Computed values

Crystal, Symmetry, System, Functional, Remark, Result, observed
orthorhombic HfSnO₄ (hafnium tin oxide), Cmmm, "(100) facet, 6.7-Å-thick slab", HSE06@PBE, -, calculated band gap 3.45 eV, -
rhombohedral In₂CO (112̄0), R3m, 9.2-Å-thick slab, PBE, -, mean distance to the nearest neighbour 2.161 Å; distance between the film's outermost nuclei 7.929 Å; shortest distance between two atoms 2.097 Å, -
theta-TaN (112̄0), -, 5.9-Å-thick slab, PBEsol, -, surface energy 3.40 J/m2, -
monoclinic SnPt₂S₂Se₄, C2, -, PBEsol, doubtful, mean electron mass 0.67 m_e, -
rhombohedral TiHfCN (112̄0), R3m, 7.9-Å-thick slab, PBEsol, -, density of states within about 0.2 eV of the Fermi level 0.284 states/eV per atom, -
monoclinic InGaPAs, Pm, -, HSE06@PBE, -, calculated smallest direct gap 1.183 eV, -
L12-ordered Fe₃Pt, -, "Co dopant on a Fe site (Co_Fe), Co doping level: 4.17%", PBE, -, lattice constant a 3.730 Å; mean distance from the doped site to its 12 nearest neighbours 2.606 Å; change in volume per atom -0.158 %, -
w-BN, P63mc, "(11-20) surface, 8.9 Å film", HSE06@PBE, -, calculated band gap 5.30 eV, "bulk BN (hexagonal, P63/mmc): band gap = 5.8 eV (direct)"